## rhombohedral VTe2H (space group R3m, #160), atomically thin sheet, 2-layer slab
rVV10 results
electron affinity: 4.28 eV

## MgNb2S4 (space group Pnnm), (001) surface, 6.7 Å film
DFT (r2SCAN) results
electron affinity: 4.04 eV

## MgCdSSe (space group P4/mmm), (110) surface, 13.6 Å film
DFT (r2SCAN) results
electron affinity: 4.67 eV

## hexagonal SrLiP (space group P63/mmc, #194), (11-20)-oriented surface, film thickness 10.9 Å
hybrid DFT (HSE06) results
electron affinity: 2.18 eV

## monoclinic ZrCu2S3 (space group C2/m, #12), (0 0 1)-oriented surface, film thickness 19.2 Å
hybrid DFT (HSE06) results
electron affinity: 3.87 eV

## FrCuO (space group Cmcm), (100) surface, 15.2 Å film
hybrid DFT (HSE06) results
electron affinity: 1.40 eV

## orthorhombic Bi2CsF7 (space group Cmmm, #65), (1 0 0)-oriented surface, film thickness 10.9 Å
hybrid DFT (HSE06) results
electron affinity: 2.45 eV

## trigonal K6O2Se (space group P-31m, #162), (11-20)-oriented surface, film thickness 10.3 Å
DFT (r2SCAN) results
electron affinity: 0.95 eV

## Mo4S5Se2Te, atomically thin sheet
hybrid DFT (HSE06) results
remark: doubtful
electron affinity: 3.66 eV

## Pt3Se4Te2, substitutional vanadium impurity at the Pt site (next to 3 Se and 3 Te) in a sheet, substituted fraction x = 1/9
TM results
remark: doubtful
electron affinity: 4.68 eV

## cubic SnCaSr (space group F-43m, #216), (1 1 0)-oriented surface, film thickness 16.3 Å
DFT (r2SCAN) results
electron affinity: 2.68 eV

## MoWSeTe3, atomically thin sheet
hybrid DFT (HSE06) results
remark: doubtful
electron affinity: 3.85 eV

## monoclinic Bi2CaO4 (space group C2/m, #12), (0 0 1)-oriented surface, film thickness 6.1 Å
DFT-PBEsol results
electron affinity: 3.28 eV

## monoclinic Cu2ThBa2S5 (space group C2/m, #12), (0 1 0)-oriented surface, film thickness 4.1 Å
DFT-PBEsol results
electron affinity: 2.28 eV

## 2H-SnS2 (space group P-3m1), sheet, 1 layer
r²SCAN+rVV10 results
electron affinity: 5.15 eV
experiment: SnS2 (P-3m1): electron affinity 4.16 eV (single crystal, 300 K, slight surface contamination, possible band bending, XPS and IPES)

## trigonal ZnCdBeTe3 (space group P3m1, #156), (11-20)-oriented surface, film thickness 6.4 Å
DFT (r2SCAN) results
electron affinity: 3.67 eV

## Ca2ScBiO6 (space group P21/c), (010) surface, 8.6 Å film
DFT (r2SCAN) results
electron affinity: 4.78 eV

## trigonal CaSr2O3 (space group P-3m1, #164), (10-10)-oriented surface, film thickness 6.1 Å
HLE16 results
electron affinity: 2.05 eV

## trigonal GaRbSbH (space group P3m1, #156), (11-20)-oriented surface, film thickness 4.4 Å
DFT (LDA) results
electron affinity: 2.51 eV

## monoclinic Ge2Si5C (space group Cm, #8), (0 1 0)-oriented surface, film thickness 9.2 Å
HSEsol results
electron affinity: 4.50 eV

## NiBiO4 (space group I41md), (110) surface, 7.1 Å film
hybrid DFT (HSE06) results
electron affinity: 6.37 eV

## trigonal Cd2KCsSb2 (space group P-3m1, #164), (11-20)-oriented surface, film thickness 7.2 Å
DFT (r2SCAN) results
electron affinity: 3.06 eV

## SrNiF4 (space group Cmc21), (010) surface, 14.3 Å film
r²SCAN+rVV10 results
remark: not the ground state
electron affinity: 3.37 eV

## rhombohedral LiInSe2 (lithium indium diselenide) (space group R-3m, #166), (10-10)-oriented surface, film thickness 5.6 Å
HSEsol results
electron affinity: 3.91 eV

## FrRb2Br3 (space group P-3m1), (10-10) surface, 4.3 Å film
SG4 results
electron affinity: 1.68 eV

## orthorhombic CdBaO2 (space group Pnma, #62), (0 0 1)-oriented surface, film thickness 6.0 Å
HSE03 results
electron affinity: 2.94 eV

## SnPt3S2Se6, sheet
hybrid DFT (HSE06) results
remark: doubtful
electron affinity: 4.46 eV

## orthorhombic Cd2MgS2Se (space group Imm2, #44), (1 0 0)-oriented surface, film thickness 6.2 Å
HISS results
electron affinity: 3.47 eV

## Mg2Cd3Se2Te3 (space group Imm2), (100) surface, 8.9 Å film
HISS results
remark: doubtful: the cells may differ in a second way, such as a distortion that only some of them made, so their differences needn't come from the stated change
electron affinity: 3.60 eV

## hexagonal BaKSb (space group P63/mmc, #194), (11-20)-oriented surface, film thickness 8.9 Å
AM05 results
electron affinity: 1.84 eV

## monoclinic USbAsO6 (space group Cm, #8), atomically thin sheet, 2-layer slab
HLE16 results
remark: doubtful
electron affinity: 6.62 eV

## NaTl2CrCl6 (space group P-3m1), (11-20) surface, 13.8 Å film
HISS results
electron affinity: 3.78 eV